First-principles data

When CHOH adsorbed on Sc/Si-terminated ScSi(010) (axes c < a < b) is calculated with r2SCAN+rVV10//rev-vdW-DF2 (remark: the same calculation in rev-vdW-DF2 missed its lab check), the formation energy referenced to gas-phase CH4, H2O and H2 is 1.81 eV. When a Hf atom (bonded to 5 O at 1.91 to 2.13 Å; 2.5 Å from the defect's centre; 0.5 Å into the amorphous HfO2 from the interface) at an O vacancy (charge +2; 1.9 Å into the amorphous Al2O3 from the interface) in a stack of amorphous HfO2/amorphous Al2O3 heterostructure is calculated with HSE06 ΔSCF (remark: atoms' shifts narrowly missed their lab check; one small model of the interface; includes a wider rearrangement of the stack; the frozen core made Hf's shifts 21% too large in test molecules), the Hf 4f CLS vs. the same atom with the defect absent is 0.40 eV. When an In atom (with a share of the trapped electrons; neighbours O at 2.10, 2.12 and 2.15 Å; nearest metal Ga at 3.12 Å; 1.69 Å from the defect) at an O vacancy (charge 0; the missing O was bonded to 3 In and 1 Ga; nearest metals In at 1.7 Å, In at 2.2 Å, Ga at 2.2 Å, In at 2.3 Å and Ga at 3.5 Å) in am-InGaZnO4 is calculated with r2SCAN ΔSCF (remark: not checked against measurements; a learned potential made the glass; it may ionize in a larger cell), the In 3d chemical shift in binding energy, referenced to the average of all In sites in the defect-free film is -0.80 eV. When the gas-phase reaction Al(EtCp)(CH3)2 → Al(CH3)3 + cyclo[C(CH2)CHCHCHCH] is calculated with ωB97M-V//PBE0-D3(BJ) (remark: this method missed its lab check on main-group barriers; a bond opens before this saddle, over an unknown barrier), the activation enthalpy of an individual reaction step at 298 K is 201.6 kJ/mol. We ran RPBE//rev-vdW-DF2 on CH3O adsorbed on C54-TiSi2(111) with Si termination (remark: the same calculation in rev-vdW-DF2 missed its lab check) and found that its formation energy referenced to gas-phase CH4, H2O and H2 is 0.86 eV. When tungsten at the Σ9 (221)[1-10] symmetric tilt grain boundary in bcc molybdenum (1 solute atom per 0.89 nm²) is calculated with DFT (r2SCAN) (remark: this method missed its lab check), the min E_seg vs. substitutional solute in bulk Mo (E_seg < 0: segregation favored) is 0.00 eV. We ran r2SCAN+rVV10 on polar orthorhombic (Pca21) ZrO2 with La on 3.12% of the cation sites and F on 1.56% of the anion sites (stress-free, one quasi-random Zr31LaO63F cell) (remark: not checked against measurements) and found that its calculated band-gap energy (counting any defect levels) is 4.40 eV. We ran transition-state theory on ωB97M-V//r2SCAN+rVV10 on the reaction O-H* + HfCp(NMe2)3 → O-Hf(C5H5)(NMe2)2* + HNMe2 (HfCp(NMe2)3 = (cyclopentadienyl)tris(dimethylamido)hafnium) at a full inhibitor layer of 3-hexyne (bound by hexyne + H* → C6H11*; 2.5 per nm²), less one molecule per cell, on a-HfO2 with an OH site density of 6.7 sites/nm² (10 Pa gas pressure, 1.19 nm² cell) (remark: not checked against measurements; a spectator ligand has slipped on or left its metal; one patch of a glass that a learned potential made; with estimated vibrations) and found that its log10 of the backward rate constant (s⁻¹) at 250 °C is 11.3.